Calculated properties

With PBEsol, we obtain for Al₂O₃(112̄0) (R3̄) (thickness t = 9.6 Å) a surface energy of 1.88 J/m². When Al2O3 (phase not stated) is measured, the mean surface energy is 0.905 J/m² (face).

With PBE+D3(BJ), we obtain for SnSiS₂Te₂ (Pm) a lattice constant a of 6.249 Å, a lattice constant b of 3.523 Å, a lattice constant c of 6.603 Å, a density of 5.330 g/cm³, a mean distance to the nearest neighbour of 2.515 Å and a β of the conventional cell of 92.52 °.

With PET-OMat-S+D3(BJ) (machine-learned potential), we obtain for Ta incorporated on the Ti sublattice in ZrTiO₄ (I4̄m2) (doped at 1 in 5, biaxially strained by -1% in the (001) plane) a substitution energy of 0.55 eV.

With PBE+U, we obtain for the (0001) surface of Fe2O3 (R-3c) (8.8 Å film) a density of states within about 0.2 eV of the Fermi level of 0.272 states/eV per atom, a spin polarisation near the Fermi level of 88.97 % and a largest spin moment on one atom of 4.106 μB.